DFT results

compound & symmetry & case & method & remark & result \\
\hline
cadmium selenide & - & freestanding sheet & HSE03 & - & calculated E$_g$ 1.02 eV \\
Ga$_3$BAs$_4$ & R3m & - & DFT (PBE) & - & volume 21.6 Å^3/atom \\
RuHfBa$_2$O$_6$ & Fm$\bar{3}$m & - & MACE-MPA-0 (machine-learned potential) & - & heat of formation -2.72 eV/atom \\
WSeS & - & sheet & PET-OMAD-S (machine-learned potential) & - & in-plane ⟨Y$_{2D}$⟩ 127.0 N/m \\
VTaP$_2$ & C2 & +1% (001) biaxial strain, out-of-plane dimension fixed & PET-OMAD-S (machine-learned potential) & - & strain energy 4.115 meV/atom; mean in-plane normal stress in the tension-positive convention 4.497 GPa \\
GaInCu$_2$S$_4$ & I$\bar{4}$ & -1.5% equibiaxial strain in (001) & DFT-LDA & doubtful: the gap is so narrow that the bands may be inverted & electron band mass 0.05 mₑ \\
Cu$_5$Nb & P6$_3$22 & - & DFT (PBEsol) & doubtful: it includes the strain energy of another functional's geometry & heat of formation 0.16 eV/atom \\
WS3 & P4/nmm & - & PBE+D3(BJ) & - & volume 28.3 Å^3/atom \\